Crystal  Space group  Functional  Refractive index (589 nm, 25° from c)  n (λ = 589 nm, E at 32° to a)  Refractive index along the b axis at 589 nm
C<sub>4</sub>H<sub>10</sub>Cl<sub>2</sub>N<sub>2</sub>NiO<sub>2</sub>  #14  r2SCAN+rVV10 shifted to the HSE06 gap  1.53  1.63  1.65